{"formula": "ordered WS1.75Se0.25", "sg": "P3m1, trigonal", "case": "+1% isotropic strain within the (0001) plane", "xc": "GLLB-SC", "mh* (harmonic average over directions) [m0]": 0.786}
{"formula": "Ba2ZrPbO6", "sg": "P4/mmm, tetragonal", "xc": "DFT (PBEsol)", "remark": "doubtful", "mh* (harmonic average over directions) [m0]": 1.129}
{"formula": "tetragonal PbTiO3", "xc": "DFT (PBEsol)", "mh* (harmonic average over directions) [m0]": 0.470}
{"formula": "ordered Ge0.25Si0.75O2", "sg": "C2/m, monoclinic", "case": "+1% [001] uniaxial strain", "xc": "DFT (PBE)", "mh* (harmonic average over directions) [m0]": 1.305}